DFT results

We ran HSE06 on a defect pair of substitutional iron on the gallium site and substitutional germanium on the gallium site (Fe(Ga)–Ge(Ga)) in wurtzite GaN (most stable geometry for each charge state) (remark: not checked against measurements) and found that its lowest eigenvalue of the elastic dipole tensor in charge state 0 (positive for lattice expansion) is 0.8 eV, its median of the three elastic dipole tensor eigenvalues for the defect with charge 0 (positive when the crystal tends to expand) is 1.7 eV and its P_1 in the 0 charge state (elastic dipole principal values ordered P_1 ≥ P_2 ≥ P_3, positive for dilatation of the crystal) is 3.2 eV. We ran r2SCAN on a defect pair of substitutional fluorine on the oxygen site and substitutional fluorine on the oxygen site (F(O)–F(O)) in alpha-quartz GeO2 (most stable geometry for each charge state) (remark: the pair may not be bound; not checked against measurements) and found that its lowest diagonal component of the elastic dipole tensor in its principal axes, for charge state +2 and a Fermi level at the valence band edge (positive if it swells the crystal) is -3.1 eV, its second-largest principal value of the elastic dipole tensor P_ij at q = +2 with the Fermi level at the valence band edge (positive sign for expansion) is 0.0 eV and its maximum principal elastic dipole, charge +2, E_F − E_VBM = 0 (positive for expansion) is 2.2 eV. When Hf on Si's site next to interstitial O in α-quartz SiO2 in P3221 (in its lowest form at each charge) is calculated with r2SCAN (remark: depends on the cell's size; not checked against measurements), the lowest diagonal component of the elastic dipole tensor in its principal axes, for charge state -2 and a Fermi level at the valence band edge (positive if it swells the crystal) is 1.2 eV, the second-largest principal value of the elastic dipole tensor P_ij at q = -2 with the Fermi level at the valence band edge (positive sign for expansion) is 13.2 eV and the maximum principal elastic dipole, charge -2, E_F − E_VBM = 0 (positive for expansion) is 16.1 eV. We ran DD-r2SCAN on a defect pair of substitutional yttrium on the hafnium site and substitutional yttrium on the zirconium site (Y(Hf)–Y(Zr)) in ordered Hf0.5Zr0.5O2 in Pc (ordered alloy, lowest-energy configuration for each charge state) (remark: the pair may not be bound; not checked against measurements) and found that its lowest diagonal component of the elastic dipole tensor in its principal axes, for charge state -2 and a Fermi level at the valence band edge (positive if it swells the crystal) is 14.2 eV, its second-largest principal value of the elastic dipole tensor P_ij at q = -2 with the Fermi level at the valence band edge (positive sign for expansion) is 21.0 eV and its maximum principal elastic dipole, charge -2, E_F − E_VBM = 0 (positive for expansion) is 28.2 eV. When Al on Si's site next to Al on Si's site in 4H-SiC in P63mc (in its lowest form at each charge) is calculated with HSE06 (remark: the spin is unsure; not checked against measurements), the lowest eigenvalue of the elastic dipole tensor in charge state 0 (positive for lattice expansion) is 5.9 eV, the median of the three elastic dipole tensor eigenvalues for the defect with charge 0 (positive when the crystal tends to expand) is 8.7 eV and the P_1 in the 0 charge state (elastic dipole principal values ordered P_1 ≥ P_2 ≥ P_3, positive for dilatation of the crystal) is 16.7 eV. We ran HSE06 on a defect pair of a gallium-on-antimony antisite and a gallium-on-antimony antisite (Ga(Sb)–Ga(Sb)) in zincblende GaSb in F-43m (most stable geometry for each charge state) (remark: not checked against measurements) and found that its lowest diagonal component of the elastic dipole tensor in its principal axes, for charge state -2 and a Fermi level at the valence band edge (positive if it swells the crystal) is -9.7 eV, its second-largest principal value of the elastic dipole tensor P_ij at q = -2 with the Fermi level at the valence band edge (positive sign for expansion) is -0.8 eV and its maximum principal elastic dipole, charge -2, E_F − E_VBM = 0 (positive for expansion) is -0.5 eV. When a defect pair of substitutional zirconium on the yttrium site and a vacant yttrium site (Zr(Y)–Va(Y)) in cubic Y2O3 (ground-state configuration along the migration path) is calculated with HSE06 (remark: a rival form or path lies close; not checked against measurements), the lowest diagonal component of the elastic dipole tensor in its principal axes, for charge state -2 and a Fermi level at the valence band edge (positive if it swells the crystal) is -1.9 eV, the second-largest principal value of the elastic dipole tensor P_ij at q = -2 with the Fermi level at the valence band edge (positive sign for expansion) is 1.8 eV and the maximum principal elastic dipole, charge -2, E_F − E_VBM = 0 (positive for expansion) is 9.9 eV. When a defect pair of substitutional bismuth and substitutional carbon (Bi(Ge)–C(Ge)) in Ge-I (most stable geometry for each charge state) is calculated with DD-r2SCAN, the lowest diagonal component of the elastic dipole tensor in its principal axes, for charge state +1 and a Fermi level at the valence band edge (positive if it swells the crystal) is -4.5 eV, the second-largest principal value of the elastic dipole tensor P_ij at q = +1 with the Fermi level at the valence band edge (positive sign for expansion) is -4.5 eV and the maximum principal elastic dipole, charge +1, E_F − E_VBM = 0 (positive for expansion) is -2.1 eV. We ran DD-r2SCAN on Nb on Hf's site next to interstitial N in monoclinic HfO2 in P21/c (in its lowest form at each charge) (remark: not checked against measurements) and found that its lowest eigenvalue of the elastic dipole tensor in charge state 0 (positive for lattice expansion) is -3.4 eV, its median of the three elastic dipole tensor eigenvalues for the defect with charge 0 (positive when the crystal tends to expand) is 3.8 eV and its P_1 in the 0 charge state (elastic dipole principal values ordered P_1 ≥ P_2 ≥ P_3, positive for dilatation of the crystal) is 10.2 eV. We ran DD-r2SCAN on a defect pair of substitutional carbon on the oxygen site and substitutional tin on the gallium site (C(O)–Sn(Ga)) in β-Ga2O3 (most stable geometry for each charge state) (remark: not checked against measurements) and found that its lowest diagonal component of the elastic dipole tensor in its principal axes, for charge state -1 and a Fermi level at the valence band edge (positive if it swells the crystal) is 17.2 eV, its second-largest principal value of the elastic dipole tensor P_ij at q = -1 with the Fermi level at the valence band edge (positive sign for expansion) is 20.2 eV and its maximum principal elastic dipole, charge -1, E_F − E_VBM = 0 (positive for expansion) is 21.8 eV. When Ga on As's site next to N on As's site in zinc-blende GaAs in F-43m (in its lowest form at each charge) is calculated with r2SCAN (remark: the spin is unsure), the lowest eigenvalue of the elastic dipole tensor in charge state 0 (positive for lattice expansion) is -13.2 eV, the median of the three elastic dipole tensor eigenvalues for the defect with charge 0 (positive when the crystal tends to expand) is -12.2 eV and the P_1 in the 0 charge state (elastic dipole principal values ordered P_1 ≥ P_2 ≥ P_3, positive for dilatation of the crystal) is -8.4 eV. When a defect pair of substitutional carbon on the nitrogen site and a vacant nitrogen site (C(N)–Va(N)) in BN in F-43m (ground-state configuration along the migration path) is calculated with HSE06 (remark: not checked against measurements), the lowest eigenvalue of the elastic dipole tensor in charge state 0 (positive for lattice expansion) is 0.1 eV, the median of the three elastic dipole tensor eigenvalues for the defect with charge 0 (positive when the crystal tends to expand) is 1.3 eV and the P_1 in the 0 charge state (elastic dipole principal values ordered P_1 ≥ P_2 ≥ P_3, positive for dilatation of the crystal) is 4.6 eV. We ran r2SCAN on a defect pair of substitutional carbon on the silicon site and substitutional hafnium on the silicon site (C(Si)–Hf(Si)) in β-Si3N4 in P6_3/m (most stable geometry for each charge state) (remark: the supercell may bias an open shell's anisotropy; not checked against measurements) and found that its lowest diagonal component of the elastic dipole tensor in its principal axes, for charge state +1 and a Fermi level at the valence band edge (positive if it swells the crystal) is 1.3 eV, its second-largest principal value of the elastic dipole tensor P_ij at q = +1 with the Fermi level at the valence band edge (positive sign for expansion) is 3.5 eV and its maximum principal elastic dipole, charge +1, E_F − E_VBM = 0 (positive for expansion) is 26.5 eV. We ran r2SCAN on a defect pair of substitutional scandium on the aluminum site and a native nitrogen interstitial (Sc(Al)–N(i)) in wurtzite AlN in P6_3mc (most stable geometry for each charge state) (remark: not checked against measurements) and found that its lowest diagonal component of the elastic dipole tensor in its principal axes, for charge state +1 and a Fermi level at the valence band edge (positive if it swells the crystal) is 19.8 eV, its second-largest principal value of the elastic dipole tensor P_ij at q = +1 with the Fermi level at the valence band edge (positive sign for expansion) is 19.9 eV and its maximum principal elastic dipole, charge +1, E_F − E_VBM = 0 (positive for expansion) is 30.8 eV. When a defect pair of substitutional gallium on the magnesium site and substitutional sodium on the magnesium site (Ga(Mg)–Na(Mg)) in periclase (MgO) (most stable geometry for each charge state) is calculated with r2SCAN (remark: the pair may not be bound; not checked against measurements), the lowest diagonal component of the elastic dipole tensor in its principal axes, for charge state -2 and a Fermi level at the valence band edge (positive if it swells the crystal) is 20.2 eV, the second-largest principal value of the elastic dipole tensor P_ij at q = -2 with the Fermi level at the valence band edge (positive sign for expansion) is 21.9 eV and the maximum principal elastic dipole, charge -2, E_F − E_VBM = 0 (positive for expansion) is 23.6 eV. When a defect pair of substitutional magnesium on the zirconium site and substitutional nitrogen on the oxygen site (Mg(Zr)–N(O)) in monoclinic ZrO2 in P2_1/c (most stable geometry for each charge state) is calculated with HSE06 (remark: not checked against measurements), the lowest diagonal component of the elastic dipole tensor in its principal axes, for charge state +1 and a Fermi level at the valence band edge (positive if it swells the crystal) is -2.9 eV, the second-largest principal value of the elastic dipole tensor P_ij at q = +1 with the Fermi level at the valence band edge (positive sign for expansion) is 4.2 eV and the maximum principal elastic dipole, charge +1, E_F − E_VBM = 0 (positive for expansion) is 9.0 eV.